Computed values

crystal & symmetry & system & measured & functional & remark & result \\
\hline
H$_2$Sr$_2$Te(100) surface & I4/mmm, #139 & d$_{slab}$ = 8.2 Å & - & optB88-vdW & - & valence band maximum below the vacuum level 2.19 eV \\
NOTi$_{10}$ & P$\bar{1}$, #2 & - & - & HSE12 & - & calculated VBM–CBM gap 0.00 eV \\
LaPt(110) surface & Fm$\bar{3}$m, #225 & d$_{slab}$ = 16.8 Å & bulk LaPt (Cmcm): band gap = 0 eV (a metal, no gap) & sX-LDA & - & calculated VBM–CBM gap 0.00 eV \\
YZrPSe & R3m & (11-20) surface, 7.5 Å film & - & DFT-r2SCAN & - & E$_{vac}$ − E$_F$ 3.19 eV \\
Ag$_2$CuS$_4$Sn & I$\bar{4}$, #82 & - & - & DFT-HSE06 & - & near-Fermi-level density of states (DOS, window half-width ≈ 0.4 eV) 0.498 states/eV per atom \\
AsAu$_3$Ba$_2$Sn$_4$ & P$\bar{4}$m2, #115 & neutral Au-on-Sn antisite defect (site 1 of 3), vs. pure elements, 30 atoms/cell & - & PET-OMAD-S (machine-learned potential) & - & formation energy E$_f$ 0.60 eV \\
Ta2Co3Cu3 & Cm & - & - & DFT-PBEsol & without LO-TO splitting & top zone-centre optical mode 258 cm^-1 \\
InTe & R$\bar{3}$m, #166 & atomically thin sheet, 1 ML & - & HSE06+D3 & - & average distance from each atom to its closest neighbor 2.815 Å; vertical distance between the top and bottom atoms 5.506 Å; length of lattice vector a 4.328 Å \\
BN$_2$Zr$_4$ & P2$_1$/m, #11 & - & - & r2SCAN+D3(BJ)-ATM+SOC & - & near-Fermi-level density of states (DOS, window half-width ≈ 0.4 eV) 0.396 states/eV per atom \\
CuGeP$_3$Si(010) surface & Cm, #8 & d$_{slab}$ = 7.5 Å & - & BEEF-vdW & doubtful: the gap is so narrow that the bands may be crossed or inverted & calculated VBM–CBM gap 0.10 eV \\
C$_3$Si$_2$Ti(11$\bar{2}$0) surface & P3m1, #156 & d$_{slab}$ = 7.8 Å & - & DFT-PBEsol & - & CBM depth below vacuum 4.07 eV \\
AlAsInP(010) surface & Cm, #8 & d$_{slab}$ = 10.2 Å & - & DFT-r2SCAN & - & surface energy γ 0.76 J/m^2 \\
AsSeCl & P21/m & sheet, 2 layers & - & HSE06+D3 & - & calculated VBM–CBM gap 1.69 eV \\
Au$_4$In$_3$MgSr$_2$ & C222, #21 & Cd incorporated on the Au sublattice (site 1 of 3), 1 in every 12 substituted & - & HSE12 & - & near-Fermi-level density of states (DOS, window half-width ≈ 0.4 eV) 0.384 states/eV per atom \\
Nb$_3$Ni$_2$ & I4/mmm, #139 & neutral Ni-on-Nb antisite defect (14-fold site), 25-atom supercell & - & DFT (LDA) & - & near-Fermi-level density of states (DOS, window half-width ≈ 0.4 eV) 1.029 states/eV per atom \\
AgInO$_5$Se & C2/c, #15 & neutral Se vacancy, 32-atom supercell & - & DFT-PBEsol & doubtful: the moment doesn't fit the electron count, so bands are partly filled on this k-mesh & total magnetic moment per cell 0.938 Bohr magnetons; largest local magnetic moment (spin contribution) 0.232 Bohr magnetons \\
Cu2CdSiS4 & Pmn21 & Se substituting for Si, 1 in 4 & undoped Cu2CdSiS4 (orthorhombic, Pmn21): band gap = 2.45 eV & DFT-HSE06 & - & calculated maximum gap around the Fermi energy 1.677 eV; calculated energy of the lowest unoccupied state relative to the highest occupied state 1.677 eV \\
Ba$_6$NNa$_2$P & P$\bar{3}$m1, #164 & - & - & WC & - & calculated VBM–CBM gap 0.00 eV \\
InGa6As4Sb3 & P1 & neutral As vacancy (site 4 of 4), 28-atom cell, from the pure elements & - & DFT-PBEsol & doubtful & formation energy E$_f$ 2.22 eV \\
C$_2$GaTa$_4$Zn(11$\bar{2}$0) surface & P$\bar{6}$m2, #187 & d$_{slab}$ = 6.2 Å & - & DFT-r2SCAN & - & calculated VBM–CBM gap 0.00 eV \\
Pd6B & C2/c & neutral B interstitial, 42-atom cell & - & DFT-r2SCAN & doubtful & near-Fermi-level density of states (DOS, window half-width ≈ 0.4 eV) 0.648 states/eV per atom \\
In$_2$S$_3$ & Pbam, #55 & P incorporated on the S sublattice (site 2 of 3), 1 in every 24 substituted & undoped In2S3 (I41/amd): band gap = 2.1 eV & HSE06+D3(BJ) & - & calculated maximum gap around the Fermi energy 1.207 eV; calculated energy of the lowest unoccupied state relative to the highest occupied state 1.207 eV; total magnetic moment per cell 1 Bohr magnetons; largest local magnetic moment (spin contribution) 0.463 Bohr magnetons \\
Hf3PtS8 & P2/m & sheet, 2 layers & - & optB88-vdW & - & orientationally averaged effective hole mass (harmonic average) 0.524 m_0 \\
GaNTi$_2$ & P6$_3$/mmc, #194 & Hg incorporated on the Ga sublattice, 1 in every 8 substituted & - & DFT-r2SCAN & - & near-Fermi-level density of states (DOS, window half-width ≈ 0.4 eV) 0.423 states/eV per atom \\